DFT results

Within MACE-MPA-0 (machine-learned potential), CoFe7 (P2/m) (uniaxial strain ε = -1% along [010]) is found to have a total energy per atom referenced to zero strain of 0.990 meV per atom and a uniaxial normal stress (compression negative) of -2.659 GPa.

GaAl2In2Y3N8 (Cm) (uniaxial strain ε = -2.4% along [100]) was studied in PET-OMAD-S (machine-learned potential), where its total energy per atom referenced to zero strain equals 6.061 meV per atom and its uniaxial normal stress (compression negative) equals -6.833 GPa.